{"compound": "an N vacancy near the interface of SiO2 on Si3N4", "system": "6.2 Å into the amorphous Si3N4 from interface 2, at a site bonded to 3 Si", "method": "HSE06", "remark": "one site in one model; this method missed its lab check", "vertical level above valence band of amorphous Si3N4 (charge 0 to -1) [eV]": 3.74, "relaxation energy after the vertical transition (charge 0 to -1) [eV]": 1.01, "vertical level above valence band of amorphous Si3N4 (charge -1 to 0) [eV]": 1.71, "relaxation energy after the vertical transition (charge -1 to 0) [eV]": 1.03, "mass-weighted displacement ΔQ between the charge states (0/-1) [amu^½ Å]": 2.0}
{"compound": "surface reaction CH2CHCCH2_ads → CH2CHCCH_ads + H_ads on single-crystal Ir(211)", "method": "r²SCAN+rVV10//rev-vdW-DF2", "remark": "the same calculation in rev-vdW-DF2 missed its lab check", "activation barrier from the adsorbed reactant [eV]": 0.41}
{"compound": "gas-phase dissociative ionization e⁻ + InMe(NEtMe) → In(NEtMe)⁺ + CH3 + 2 e⁻", "method": "ωB97M-V//ωB97X-D3(BJ)", "remark": "not checked against measurements", "thermochemical threshold energy at 0 K [eV]": 7.63}
{"compound": "hydroxylated α-cristobalite SiO2(101) with 4.9 single silanols per nm²", "system": "reaction O-Hf(NEtMe)3* + HCOOH → O-Hf(NEtMe)2(O2CH)* + HNEtMe (co-reactant's ligand exchange; following O-H* + Hf(NEtMe)4 → O-Hf(NEtMe)3* + HNEtMe; the grafted Hf is bonded to one O and one OH of the surface), 1.63 nm² cell", "method": "ωB97M-V//r²SCAN+rVV10", "remark": "not checked against measurements; other bonds change too", "reaction energy (from the separated reactants to the separated products) [eV]": -2.01, "reaction energy (from the separated reactants to the adsorbed products, before desorption) [eV]": -1.80}
{"compound": "O2 on Se's site in free-standing monolayer PdSe2 (pentagonal)", "method": "rev-vdW-DF2", "remark": "such values missed their lab check", "transition level above valence band (0/-1) [eV]": 1.60, "transition level below conduction band (0/-1) [eV]": -0.21, "transition level relative to the vacuum level (0/-1) [eV]": -4.00}
{"compound": "V_O+2H complex in a-InGaZnO (In:Ga:Zn = 2:1:1)", "system": "mean over sites, Fermi level at the conduction band minimum, against ½O2 and ½H2", "method": "HSE06 (relaxed in HSE06)", "remark": "a learned potential made the glass; not checked against measurements", "formation energy (charge +2) [eV]": 2.74, "formation energy (charge 0) [eV]": 3.96}
{"compound": "TaSi2", "space_group": "P6222", "system": "boron displaced off-center from the tantalum lattice site", "method": "RPBE + defect scattering theory", "remark": "not checked against measurements", "residual resistivity in the dilute limit (averaged over directions) [μΩ cm per at.%]": 62.5}
{"compound": "monoclinic HfO2", "space_group": "P21/c", "system": "N-N pair (N_i–N_i), charge +1, spin 1/2, about C1 symmetry, nucleus: O with 1 N at 1.38 Å and 3 Hf at 2.12 to 2.52 Å, 1.38 Å from the atom with the most spin", "method": "PBEsol on HSE06 geometries", "remark": "this charge is never the stable one", "isotropic ¹⁷O hyperfine coupling a [MHz]": -8.55, "axial ¹⁷O hyperfine coupling b (A∥ = a + 2b) [MHz]": -20.2, "quadrupole coupling eQVzz/h of ¹⁷O [MHz]": -11.7, "net spin on the atom (in its Voronoi cell) [electrons]": 0.113}
{"compound": "one hydrogen atom introduced into the amorphous Cu50Zr50 structure", "system": "in one cell, at the highest saddle of the easiest endless path, with nearby atoms Zr 1.95, Zr 1.97, Zr 2.00 Å away", "method": "r²SCAN", "remark": "a learned potential made the glass", "Bader charge of H [e]": -0.85, "rough partial volume of H [Å³]": 3.3, "largest displacement of a host atom (one of Zr) [Å]": 0.13}
{"compound": "Ni at the Mo(110)/β-Si3N4(0001) coincidence interface", "system": "one solute atom per 1.05 nm², matched at 15:2 surface cells, rotated by 19.5°, Si3N4 strained by 3.6% and 1.5%", "method": "PBEsol", "remark": "not checked against measurements; an idealized interface, with no sites tried inside the Si3N4", "segregation energy from a substitutional site in bulk Mo (negative if bound) (most stable site) [eV]": -1.64}
{"compound": "gas-phase reaction TaCl5 + H2O → TaCl4(OH) + HCl", "method": "PBE0-D3(BJ)", "remark": "not checked against measurements; the barrier from the reactants' complex may be much higher", "activation enthalpy at 298 K (one step, from separated reactants) [kJ/mol]": 5.3, "activation entropy at 298 K and 1 bar (one step, from separated reactants) [J/(mol K)]": -140}
{"compound": "elementary step AlCl2I* → AlClI* + Cl* at the Al/Ir-terminated (110) surface of IrAl", "method": "harmonic transition-state theory on RPBE//rev-vdW-DF2", "remark": "the saddle has no imaginary mode on a rigid slab; the saddle is mainly another motion than the bond's breaking", "log10 of the forward rate constant in s⁻¹ (200 °C)": 7.3, "log10 of the forward rate constant in s⁻¹ (300 °C)": 8.2, "log10 of the forward rate constant in s⁻¹ (400 °C)": 8.8, "log10 of the backward rate constant in s⁻¹ (300 °C, per site at unit coverages)": 10.8, "log10 of the reaction probability per collision from the gas (300 °C)": 0.0}
{"compound": "4H-SiC", "space_group": "P63mc", "system": "interstitial Ti, 4H polytype, charge +3, spin 1/2, about Cs symmetry, nucleus: C with 4 Si at 1.91 to 2.13 Å and 1 Ti at 1.96 Å, 1.96 Å from the atom with the most spin", "method": "PBEsol on HSE06 geometries", "remark": "a mean over unlike nuclei or directions", "isotropic ¹³C hyperfine coupling a [MHz]": -3.95, "axial ¹³C hyperfine coupling b (A∥ = a + 2b) [MHz]": -1.50, "net spin on the atom (in its Voronoi cell) [electrons]": 0.032}
{"compound": "bare TiN(100) slab", "system": "reaction MoO2Cl2 → MoO2Cl* + Cl* at a full inhibitor layer of ethanethiol (bound by EtSH → C2H5S* + ½ H2; 5.0 per nm²), less one molecule per cell,, 1.78 nm² cell, gas at 10 Pa", "method": "transition-state theory on rev-vdW-DF2//r²SCAN+rVV10", "remark": "not checked against measurements; from a constrained structure, not a true saddle; its electronic state is in doubt; other bonds change too; the inhibitors move aside, over an unknown barrier; with estimated vibrations", "log10 of the reverse rate constant in s⁻¹ (400 °C)": 7.2}
{"compound": "amorphous Al2O3 film surface with an areal OH density of 7.2/nm²", "system": "reaction [C4H12NSi]* + Mo(C6H6)2 → [C4H12NSi]Mo(C6H6)* + C6H6 at a full inhibitor layer of bis(dimethylamino)dimethylsilane (bound by SiMe2(NMe2)2 + H* → SiC4H12N* + C2H7N; 1.8 per nm²), less one molecule per cell,, 1.11 nm² cell", "method": "r²SCAN+rVV10", "remark": "not checked against measurements; an unconfirmed saddle; one patch of a glass that a learned potential made; the slab has a lower form", "activation barrier (from the adsorbed state) [eV]": 3.02}
{"compound": "ZnInGaO4", "space_group": "R3m", "system": "Au on Ga's site, ordered model, neutral, 1e20 defects/cm³", "method": "HSE06 (partly with r²SCAN force constants) + T-matrix and Boltzmann transport", "remark": "the same calculation in r2SCAN missed its lab check; the real, disordered material conducts heat much less well", "mean phonon-defect scattering rate from the mass change alone (0.5 THz) [ns⁻¹]": 0.018, "mean phonon-defect scattering rate from the mass change alone (1 THz) [ns⁻¹]": 0.32, "mean phonon-defect scattering rate from the mass change alone (1.5 THz) [ns⁻¹]": 2.1, "mean phonon-defect scattering rate from the mass change alone (2 THz) [ns⁻¹]": 8.8, "mean phonon-defect scattering rate from the mass change alone (3 THz) [ns⁻¹]": 18, "mean phonon-defect scattering rate from the mass change alone (4 THz) [ns⁻¹]": 47}
{"compound": "ZnSe", "system": "Si interstitial", "method": "DD-RSH-CAM", "remark": "the guest may have taken a host atom's site", "distance from the Si atom to its nearest neighbour, Se (charge +4) [Å]": 2.28}
{"compound": "a-Si3N4 with 4.3 NH2 sites and 4.3 NH sites per nm² of surface", "system": "O atom (bonded to C and Hf; accepting an H bond from N; one of 3 alike) of intact adsorbed Hf(OMe)4, coverage 0.86 per nm²", "method": "PBEsol ΔSCF on r²SCAN+rVV10 geometries", "remark": "not checked against measurements; one small patch, and a learned potential made the glass; the surface is metastable, as it has a lower form", "core-level O 1s binding-energy shift (relative to O bonded to C and Hf in gaseous Hf(OMe)4) [eV]": -1.41}
{"compound": "Co(iPr-amd)2 adsorbed on Co/Si-terminated CoSi(100)", "system": "iPr-amd: N,N'-diisopropylacetamidinate", "method": "detailed balance with unit sticking on rev-vdW-DF2", "remark": "this method missed its lab check on binding energies; close to its periodic image, so may depend on the cell's size", "log10 of the desorption rate constant in s⁻¹ (200 °C)": -22.7, "log10 of the desorption rate constant in s⁻¹ (300 °C)": -14.8, "log10 of the desorption rate constant in s⁻¹ (400 °C)": -9.3}
{"compound": "TaAl3(102) slab", "space_group": "I4/mmm", "system": "axes: 3.8 × 3.8 × 8.6 Å", "method": "RPBE//rev-vdW-DF2", "remark": "not checked against measurements", "work function [eV]": 4.07, "lab value": "TaAl3 (phase not stated): work function = 3 eV (1500 K, approximate)"}
{"compound": "aqueous cleavage of the Si-P bond of SiH2(OH)-PH2 (a cluster model of phosphorus-doped silicon) by HF2⁻", "system": "3 further explicit waters, etchant at 1 mol/L, associative path", "method": "LC-ωPBE-D3(BJ)/SMD//B3LYP-D4", "remark": "this method missed its lab check; the change with temperature is unreliable; rough, as its top isn't a saddle", "log10 of the Eyring rate per bond in s⁻¹ (80 °C, 1 mol/L of etchant)": 4.4}
{"compound": "the reaction CH3C(O)CHC(CH2)O* → CH3C(CH)O* + CH2CO* on Cu(111)", "method": "r²SCAN+rVV10//rev-vdW-DF2", "remark": "the same calculation in rev-vdW-DF2 missed its lab check", "activation barrier from the adsorbed reactant [eV]": 1.53}
{"compound": "splitting of adsorbed cyclo[CH(SiI3)CHCHCHCH] into surface-bound Cp and SiI3 fragments on the PtSi(011) slab terminated by silicon (cell edges b < a < c)", "method": "harmonic transition-state theory on optB88-vdW//rev-vdW-DF2", "remark": "the same calculation in rev-vdW-DF2 missed its lab check on barriers; a pose with a barely broken bond is lower", "log10 of the backward rate constant in s⁻¹ (300 °C, per site at unit coverages)": 1.6}
{"compound": "the gas-phase ion-pair formation e⁻ + C2HF5 → CF3⁻ + CHF2⁺ + e⁻", "system": "parent molecule: pentafluoroethane", "method": "CCSD(T)//ωB97X-D3(BJ)", "remark": "not checked against measurements", "thermochemical threshold energy at 0 K [eV]": 11.03}
{"compound": "isolated Ar⁰–Se⁰ atom pair", "system": "lowest electronic state found, spin-unrestricted", "method": "scalar-relativistic r²SCAN", "expectation value of S² (3 Å apart)": 2.01, "expectation value of S² (3.25 Å apart)": 2.01}
{"compound": "L12 Al3Sc(111) / MnP-type NiSi(010) junction", "system": "listed from the bottom up, strained by up to 1.9%, each crystal's close-packed rows turned from the last one's by 14°", "method": "RPBE", "remark": "the same calculation in r2SCAN missed its lab check; an idealized interface", "work of adhesion (between the lower Al3Sc and the upper NiSi) [J/m²]": 2.19}
{"compound": "zinc blende GaN with Ca on 25% of the cation sites and Ta on 12.5% of the cation sites", "system": "stress-free, one quasi-random Ga30Ca12Ta6N48 cell", "method": "r²SCAN+rVV10", "remark": "not checked against measurements", "lattice constant a [Å]": 4.712}
{"compound": "gaseous NbH3Cp2", "method": "PBE0-D3(BJ)", "shortest Nb-C distance (centre to ligand) [Å]": 2.378, "longest Nb-C distance (centre to ligand) [Å]": 2.392, "shortest Nb-H distance (centre to ligand) [Å]": 1.730, "longest Nb-H distance (centre to ligand) [Å]": 1.745, "intrinsic atomic orbital charge on the central Nb [e]": 0.72, "Bader charge on the central Nb [e]": 1.69}
{"compound": "polar orthorhombic (Pca21) ZrO2", "system": "(011) film at +2% biaxial strain, single domain, axis 1 the long one and 3 along the polarization as counted from fluorite", "method": "LDA", "remark": "not checked against measurements", "piezoelectric constant d33,f of a clamped film (along its normal) [pm/V]": -2.95}
{"compound": "Fe adatom on a freestanding 2H-WSe2 monolayer", "method": "HSE06", "remark": "a hybrid suits the metal reservoir poorly; not checked against measurements", "formation energy when neutral (from bcc Fe) [eV]": 3.00}
{"compound": "gas-phase dissociative electron attachment e⁻ + Ni(EtCp)F → NiF⁻ + EtCp", "method": "B2GP-PLYP-D3(BJ)//ωB97X-D3(BJ)", "remark": "not checked against measurements; a ground state's spin is unsure", "thermochemical threshold energy at 0 K [eV]": 2.17}
{"compound": "rutile TiO2 with 7 Sn for Ti in 8 formula units", "system": "one quasi-random cell, stress-free, space group Immm", "method": "r²SCAN+rVV10", "remark": "not checked against measurements", "mean bond length of Sn [Å]": 2.058, "shortest bond of Sn [Å]": 2.034, "effective coordination number of Sn": 6, "largest displacement of Sn from its ideal site [Å]": 0.03, "mean bond length of Ti [Å]": 1.981, "shortest bond of Ti [Å]": 1.974}